Simulation summary

[DFT-PBEsol] rutile-type silicon dioxide: theoretical density = 4.234 g cm⁻³, mean nearest-neighbour distance = 1.765 Å, lattice parameter a = 4.195 Å, unit-cell parameter c = 2.678 Å, mean Si-site bond distance (CN = 6) = 1.782 Å [lab value: density 4.29 g/cm³ (stishovite, from X-ray cell), a = 4.179, c = 2.665 Å (stishovite, 298 K, X-ray diffraction)]